r²SCAN+SOC gives Mg1 Pd1 Zn1 Zr1 (space group F-43m, #216) a formation energy of -0.51 eV per atom.

DFT-PBEsol gives Co1 Fe1 Hf1 Si2 (space group I-4m2, #119) a formation energy of -0.78 eV per atom.

DFT-HSE06 predicts that Cs1 S2 Sc1 (space group P6$_3$/mmc, #194) has a formation energy of -1.90 eV per atom.

DFT (LDA) predicts that Ca4Ru4BC3 (space group I4mm) (remark: doubtful: it includes the strain energy of another functional's geometry) has a formation energy of -0.06 eV per atom.

rev-vdW-DF2 predicts that In4Sb4SeS3 (space group Cm) has a formation energy of -0.34 eV per atom.

PET-MAD-S 1.6 (machine-learned potential) gives Au5 Ta1 (space group C2/m, #12) a formation energy of 0.00 eV per atom.

r²SCAN+rVV10 gives Al2 Fe3 Si1 (space group P6$_3$/mmc, #194) (remark: doubtful: it includes the strain energy of another functional's geometry) a formation energy of -0.25 eV per atom.

DFT-PBEsol gives Bi1 Ir1 O4 (space group P2$_1$/c, #14) a formation energy of -1.00 eV per atom.

DFT (LDA) predicts that C2 N1 Ti9 Zn3 (space group P-3m1, #164) (remark: doubtful: it includes the strain energy of another functional's geometry) has a formation energy of -0.71 eV per atom.

DFT-r2SCAN predicts that NbRu3Ni2Al4 (space group Amm2) has a formation energy of -0.65 eV per atom.

TPSS gives Ir4 N3 P5 (space group P1, #1) (remark: doubtful: it includes the strain energy of another functional's geometry) a formation energy of -0.14 eV per atom.

optPBE-vdW gives rocksalt PuSb a formation energy of -0.77 eV per atom. In the lab, PuSb (Fm-3m) shows a formation enthalpy of -150 kJ/mol (298 K).

vdW-DF2 gives Nb1 Pt2 S2 Se1 Te3 (space group Cm, #8) (remark: doubtful: it includes the strain energy of another functional's geometry) a formation energy of -0.25 eV per atom.

rSCAN predicts that Ge1 Ta1 Ti1 (space group P-62m, #189) (remark: doubtful: it includes the strain energy of another functional's geometry) has a formation energy of -0.52 eV per atom.

PET-OMat-S (machine-learned potential) predicts that Ce2 Fe1 Ge4 Mn3 (space group C222, #21) has a formation energy of -0.47 eV per atom.

SCAN gives Fe6SiSnGe (space group P-6) a formation energy of -0.06 eV per atom.

r²SCAN+D3(BJ)-ATM predicts that Ir2 Sc3 Sn1 (space group P4/mmm, #123) has a formation energy of -0.98 eV per atom.

N12 gives Cu2Ga2SeTe3 (space group Cm) (remark: doubtful: it includes the strain energy of another functional's geometry) a formation energy of -0.27 eV per atom.

DFT-PBEsol gives ordered Cd$_{0.25}$Hg$_{0.75}$Se (space group P-43m, #215) a formation energy of -0.31 eV per atom.

DFT (LDA) gives Ca5 Pd2 (space group C2/c, #15) (remark: doubtful: it includes the strain energy of another functional's geometry) a formation energy of -0.48 eV per atom.

BEEF-vdW predicts that Sc7SnGeTe2 (space group Cm) (remark: doubtful: it includes the strain energy of another functional's geometry) has a formation energy of -0.72 eV per atom.

DFT-r2SCAN gives α-PbO2-type GeO$_2$ a formation energy of -1.83 eV per atom. In the lab, GeO2 (amorphous) shows a formation enthalpy of -129.08 kcal/mol.

TM gives Ag6 Al6 La1 Y2 (space group Fmmm, #69) (remark: doubtful: it includes the strain energy of another functional's geometry) a formation energy of -0.25 eV per atom.

optB86b-vdW predicts that Ti6Sn2Pt (space group P-62m) (remark: doubtful: it includes the strain energy of another functional's geometry) has a formation energy of -0.46 eV per atom.

PET-OMat-S (machine-learned potential) gives Mo2RhNi (space group Pmmm) a formation energy of -0.08 eV per atom.

DFT-r2SCAN gives V2OH4 (space group C2/m) a formation energy of -0.55 eV per atom.

PET-OMat-S (machine-learned potential) gives Co1 Ge1 Zr2 (space group P2$_1$/m, #11) a formation energy of -0.62 eV per atom.

r²SCAN+SOC predicts that Pd1 Sc1 Si1 (space group P-6m2, #187) has a formation energy of -0.98 eV per atom.

DFT-PBEsol gives Y8RuIrSe6 (space group Immm) a formation energy of -1.48 eV per atom.

DFT-PBEsol predicts that Cd1 Mg2 S5 Zn2 (space group I-4m2, #119) has a formation energy of -1.02 eV per atom.

DFT-r2SCAN predicts that Al1 N1 Nb1 Ti1 (space group P-6m2, #187) has a formation energy of -1.08 eV per atom.

AM05 predicts that In2 Ti1 V3 (space group Amm2, #38) (remark: doubtful: it includes the strain energy of another functional's geometry) has a formation energy of 0.01 eV per atom.